Calculated properties

Within DFT (PBE), InAlSc2Si4O14 (#5) is found to have a hole mass (harmonic mean over directions) of 2.646 m_e.
Ta4RuNi (I422) was studied in MACE-MPA-0 (machine-learned potential), where its bulk modulus equals 230 GPa.
A phosphorus atom occupying an arsenic lattice site (P_As) (site 4 of 4) in ordered In0.75Ga0.25As (#160) (1 in 16) was studied in DFT-LDA, where its theoretical gap between filled and empty levels equals 0.000 eV.
Within DFT (PBEsol), Sn3TiS4Te2Se2 (#8) (remark: doubtful) is found to have a mean distance from Te to its 4 nearest neighbours of 2.984 Å.
A neutral Se vacancy (site 1 of 3) in Sn2PtS3Se3 (Cm) (36-atom cell, from the pure elements) was studied in SevenNet-l3i5 (machine-learned potential) (remark: doubtful: it includes the strain energy of another functional's geometry), where its formation energy equals 0.8 eV.
The (11-20) surface of RbSbF6 (R-3) (11.6 Å film) was studied in r2SCAN+D3(BJ)-ATM, where its ionization energy equals 10.2 eV.
Within DFT (PBE), Zn4CdMgO6 (#156) (remark: doubtful: the cell and its end members may not have kept one structure) is found to have an energy of mixing from MgZn2O3 and CdZn2O3 in the P3m1 structure of 4.392 meV/atom.
A lead atom occupying a silicon lattice site (Pb_Si) in cubic SrSi2 (1 in 16) was studied in PET-OMAD-S (machine-learned potential), where its substitution energy equals 0.9 eV.
A neutral tantalum self-interstitial (Ta_i) in Ta2YLaO8 (#3) (24-atom cell, from the pure elements) was studied in SevenNet-0 (machine-learned potential), where its formation energy equals 4.8 eV.
SrSn4 (Cmcm) was studied in MACE-MPA-0 (machine-learned potential), where its formation energy equals -0.3 eV per atom.
The (111) surface plane of FeSr2H6 (#225) (12.9 Å film) was studied in TPSS (remark: doubtful: it includes the strain energy of another functional's geometry), where its surface energy equals 0.5 J/m².
MoTi2HfN2 (#5) was studied in DFT (r2SCAN), where its lattice constant a equals 6.034 Å, its lattice constant b equals 8.650 Å, its lattice constant c equals 4.398 Å, its density equals 8.409 g/cm³, its mean distance to the nearest neighbour equals 2.053 Å and its mean distance from Ti to its 3 nearest neighbours equals 2.050 Å.
Within DFT (PBEsol), a neutral antimony-on-aluminum antisite (Sb_Al) in ordered In0.5Al0.5Sb (#115) (under +1% of biaxial strain in the (001) plane, 32-atom cell) is found to have a mean outward shift of the defect site's first shell of neighbours of 0.251 Å and a largest shift of a host atom of 0.252 Å.
Within DFT (PBEsol), a gallium atom occupying a silicon lattice site (Ga_Si) in Rh2ThSi2 (#139) (1 in 10) is found to have a substitution energy of 0.8 eV.
Within DFT (r2SCAN), a neutral magnesium-site vacancy (V_Mg) (site 1 of 3) in ZnMg2O3 (#164) (48-atom cell) (remark: doubtful: the moment doesn't fit the electron count, so bands are partly filled on this k-mesh) is found to have a theoretical widest gap near the Fermi level of 3.675 eV and a theoretical gap between filled and empty levels of 0.000 eV.
The (11-20) surface plane of PtSrAs (#194) (10.7 Å film) was studied in PET-OMat-S (machine-learned potential), where its surface energy equals 0.8 J/m².